r²SCAN run on Hf5SnGe2 in I4/mcm, #140 finished: principal EFG component Vzz at the Sn site = 3.74 ×10²¹ V/m², electric field gradient asymmetry η at the tin nucleus = 0.00, principal EFG component Vzz at the Ge site = 7.52 ×10²¹ V/m², electric field gradient asymmetry η at the germanium nucleus = 0.60, magnitude of the Ge quadrupole coupling constant = 35.6 MHz, maximum germanium nuclear quadrupole resonance (NQR) frequency = 5.76 MHz
r²SCAN run on TiMoGe in Pnma, #62 finished: principal EFG component Vzz at the Ti site = 2.28 ×10²¹ V/m², electric field gradient asymmetry η at the titanium nucleus = 0.45, magnitude of the Ti quadrupole coupling constant = 13.6 MHz, maximum titanium nuclear quadrupole resonance (NQR) frequency = 2.86 MHz, principal EFG component Vzz at the Mo site = -6.24 ×10²¹ V/m², electric field gradient asymmetry η at the molybdenum nucleus = 0.10